First-principles data

ZrHfO4 [No. 11], (0 1 0) surface, thickness t = 7.1 Å; HSE06@PBE; computed energy band gap: 5.39 eV
Cr3Se4 [No. 12], (0 0 1) surface, thickness t = 11.2 Å; DFT (r2SCAN); computed energy band gap: 0.00 eV
PbSiCl6 [No. 149]; HSE06@PBE; computed energy band gap: 4.51 eV
brookite (TiO2), (0 1 0) surface, thickness t = 13.8 Å; hybrid DFT (HSE06); computed energy band gap: 3.86 eV; vs experiment: bulk TiO2 (brookite, Pbca): band gap 3.2 eV (approximate)
melilite-type La2Si3N4O3; HSE03; computed energy band gap: 3.89 eV
ReHfSi [No. 189], (10-10) surface, thickness t = 6.0 Å; DFT (PBEsol); computed energy band gap: 0.00 eV
HfZrBr2Cl6 [P1]; DFT-LDA; computed energy band gap: 3.09 eV
HfGeO4 [No. 65], (1 0 0) surface, thickness t = 6.5 Å; DFT-LDA; computed energy band gap: 1.78 eV
LaRbO2 [No. 166], (11-20) surface, thickness t = 5.6 Å; HSE06@PBE; computed energy band gap: 2.68 eV
2H-SnS2 [P-3m1], sheet, 4 layers; HSE03; computed energy band gap: 2.05 eV; vs experiment: SnS2 (P-3m1): band gap 2.27 eV (monolayer)
CuTe [No. 225], (1 1 0) surface, thickness t = 5.7 Å; PBE+D3(BJ); computed energy band gap: 0.00 eV
Sc3Y2N5 [No. 139]; vdW-DF-cx; computed energy band gap: 0.00 eV